Simulation summary

Formula; Space group; Functional; Remark; Theoretical layer band gap [eV]
Bi3As (bismuth arsenide); R3m, #160; HSE06 hybrid DFT; -; 0.18
SmTe3 (samarium telluride); Cmcm, #63; r2SCAN+rVV10; 4f levels left out; 0.00
C14H10MnN6Ni; C2/m; HSE06 hybrid DFT; -; 3.48
UO5Se; P21/m, #11; HSE06 hybrid DFT; -; 4.38